First-principles data

1. Ga2TeS (R3m, no. 160): PET-OMat-S+D3(BJ) (machine-learned potential) single-crystal elastic constant C44 7.35 GPa, Poisson's ratio from the Hill-averaged bulk and shear moduli 0.263
2. In4GaTe5 (R-3m): SevenNet-0 (machine-learned potential) single-crystal elastic constant C44 20.92 GPa
3. MgZn5O6 (P-3m1): MACE-MPA-0 (machine-learned potential) single-crystal elastic constant C44 59.00 GPa, Poisson's ratio from the Hill-averaged bulk and shear moduli 0.326
4. Pd3Ni4 (R-3m, no. 166): SevenNet-l3i5 (machine-learned potential) single-crystal elastic constant C44 49.44 GPa, Poisson's ratio from the Hill-averaged bulk and shear moduli 0.344